Simulation summary

CsCrGeTe₃ [P2₁/m]
functional: r²SCAN+rVV10
Ge 4p orbital occupancy per atom: 2.4
Te 5s orbital occupancy per atom: 1.8
band center ε_5s − E_VBM of occupied Te states: -11.05 eV
Te 5p orbital occupancy per atom: 4.5
band center ε_5p − E_VBM of occupied Te states: -2.53 eV

Ca₂CuIn₃ [Pmm2]
functional: r²SCAN
Cu 3d orbital occupancy per atom: 9.8
Cu 3d-band center vs. E_F (occupied states): -2.77 eV
In 5s orbital occupancy per atom: 1.3
In 5s-band center vs. E_F (occupied states): -5.70 eV
In 5p orbital occupancy per atom: 2.7
In 5p-band center vs. E_F (occupied states): -2.23 eV

Y₃Fe₄CmO₁₂ [Pm]
functional: r²SCAN+U
occupation number n_5f per Cm atom: 7.1
occupied Cm 5f band center relative to the VBM: -0.73 eV
O 2p orbital occupancy per atom: 5.0
band center ε_2p − E_VBM of occupied O states: -2.68 eV

Zr₅Nb₂ [I4/mmm]
functional: r²SCAN
Zr 4d orbital occupancy per atom: 3.1
Zr 4d-band center vs. E_F (occupied states): -1.37 eV
Nb 4d orbital occupancy per atom: 4.3
Nb 4d-band center vs. E_F (occupied states): -1.66 eV

Ca₄InGa₂ [R-3m]
functional: r²SCAN
In 5s orbital occupancy per atom: 1.6
In 5s-band center vs. E_F (occupied states): -5.24 eV
In 5p orbital occupancy per atom: 2.5
In 5p-band center vs. E_F (occupied states): -1.80 eV
Ga 4s orbital occupancy per atom: 1.6
Ga 4s-band center vs. E_F (occupied states): -5.74 eV

Cs₃NpF₆ [C2/m]
functional: r²SCAN+U
F 2p orbital occupancy per atom: 5.7
band center ε_2p − E_VBM of occupied F states: -5.62 eV

Sc₃Cu₂Ga₇ [R-3m]
functional: r²SCAN
Sc 3d orbital occupancy per atom: 1.9
Sc 3d-band center vs. E_F (occupied states): -1.70 eV
Cu 3d orbital occupancy per atom: 9.7
Cu 3d-band center vs. E_F (occupied states): -3.88 eV
Ga 4s orbital occupancy per atom: 1.0
Ga 4s-band center vs. E_F (occupied states): -7.23 eV

SrIn₅ [P6/mmm]
functional: r²SCAN
In 5s orbital occupancy per atom: 1.3
In 5s-band center vs. E_F (occupied states): -4.96 eV
In 5p orbital occupancy per atom: 2.0
In 5p-band center vs. E_F (occupied states): -2.89 eV

MgZr₂In₅ [Pbam]
functional: r²SCAN
Zr 4d orbital occupancy per atom: 3.4
Zr 4d-band center vs. E_F (occupied states): -2.22 eV
In 5s orbital occupancy per atom: 1.1
In 5s-band center vs. E_F (occupied states): -6.31 eV
In 5p orbital occupancy per atom: 2.2
In 5p-band center vs. E_F (occupied states): -3.69 eV

Ba2Sr5Mg [Pbam]
functional: r²SCAN
Ba 5p orbital occupancy per atom: 6.0
Ba 5p-band center vs. E_F (occupied states): -14.49 eV

C₆H₄Cl₂N₂NiS [Pmma]
functional: r²SCAN+rVV10
Ni 3d orbital occupancy per atom: 8.3
band center ε_3d − E_VBM of occupied Ni states: -1.97 eV
C 2p orbital occupancy per atom: 2.8
band center ε_2p − E_VBM of occupied C states: -5.09 eV
N 2p orbital occupancy per atom: 3.6
band center ε_2p − E_VBM of occupied N states: -5.24 eV

CaAgScSe₃ [P2₁/m]
functional: r²SCAN
Ag 4d orbital occupancy per atom: 9.8
band center ε_4d − E_VBM of occupied Ag states: -4.46 eV
Sc 3d orbital occupancy per atom: 1.6
Se 4p orbital occupancy per atom: 5.0
band center ε_4p − E_VBM of occupied Se states: -2.72 eV